First-principles data

Within r2SCAN meta-GGA, an In atom (bonded to 5 O; 3.99 Å from the defect) at an O vacancy holding two H (charge 0; as two H on metals; the missing O was bonded to 3 In and 1 Ga; nearest metals Ga at 1.9 Å, In at 2.3 Å, In at 2.3 Å, In at 2.4 Å and In at 3.5 Å) in amorphous In-Ga-Zn-O (In:Ga:Zn = 5:1:3) (remark: such values missed their lab check, which had only other elements; a learned potential made the glass) is found to have a nuclear quadrupole interaction constant C_Q(¹¹⁵In) of -175 MHz and a quadrupolar asymmetry of 0.40.
Within ωB97M-V without VV10//ωB97X-D3(BJ), gaseous Fe(OH) (name: hydroxoiron) (remark: not checked against measurements; a ground state's spin is unsure) is found to have an isotropic static electronic polarizability of 7.51 Å3.
Within r2SCAN+rVV10, the reaction Mg-O + H2O → Mg-OH + H-O of one molecule with one Mg-O bond in CaMgSi2O6 glass (at one 2.01 Å bond picked as typical, with the attacked Mg bonded to 6 O, and the leaving O to 1 Si, 2 Mg and 1 Ca at angles of 100°, 110° and 126° to the bond) (remark: a learned potential made the glass; other bonds change too; the attacked bond doesn't fully break) is found to have a ΔE_ZPE at the TS (vs. free gas + empty glass) of 0.12 eV and a ZPVE contribution to the reaction energy ΔE_r (w.r.t. the gas-phase reactant and guest-free glass) of 0.15 eV.
*CH3N(CH)CH2CH2N(CH3)CH3 → *CH3N(CH)CH2CH2N(CH2)CH3 + *H on the Al/Co-terminated CoAl(110) facet was studied in harmonic transition-state theory on RPBE//rev-vdW-DF2, where its log10 of the forward rate constant in s⁻¹ at 200 °C equals -1.1, its log10 of the forward rate constant in s⁻¹ at 300 °C equals 1.1, its log10 of the forward rate constant in s⁻¹ at 400 °C equals 2.7 and its log10 of the site-normalized backward rate constant in s⁻¹ at unit coverages, 300 °C equals 5.5.
the reaction Mo(N(CH3)2)3* → Mo(N(CH3)2)2* + N(CH3)2* on Mo(110) was studied in rev-vdW-DF2, where its TS Mo···N distance (bond cleavage) equals 2.90 Å, its imaginary frequency of the transition state (magnitude, rigid slab) equals 170 cm^-1, its net Bader charge of the adsorbate at the transition state equals -0.55 e and its zero-point vibrational energy correction to the forward reaction barrier equals -0.04 eV.
Within PBEsol on r2SCAN+rVV10 geometries, a freestanding (100)-oriented Hf0.5Zr0.5O2 thin film 6 cation layers thick, cut from the ferroelectric orthorhombic Pca2_1 phase ([001] polar axis, Hf and Zr on alternating atomic planes, HCl adsorbed on both surfaces at 1 per 26 Å² each) (remark: not checked against measurements; sensitive to the arrangement of H) is found to have an E_vac(P+ face) − E_vac(P− face) of -0.20 eV.
A missing C atom (v_C) in 4H-CSi (4H polytype, charge +1, spin 1/2, on the quasi-cubic site of C, about Cs symmetry, nucleus: Si with 4 C at 1.88 to 1.89 Å, 5.1 Å from the atom with the most spin) was studied in PBEsol on HSE06 geometries, where its net unpaired spin inside the atomic Voronoi polyhedron equals 0.007 electrons.
the reaction Rh(C2H4)2(Cp)* → Rh(C2H4)(Cp)* + C2H4* on Si-terminated MnP-type RhSi(011) (axes b < a < c) was studied in RPBE//rev-vdW-DF2 (remark: this method puts whole depositions too far uphill), where its reaction energy for separately adsorbed reactants and products equals -1.43 eV.